First-principles data

GeTe2 [Pbcn]; vdW-DF3-opt2 (remark: without LO-TO splitting); top optical phonon: 151 cm⁻¹
CaRuO4 [I41/a]; r²SCAN+rVV10; computed smallest direct gap: 0.868 eV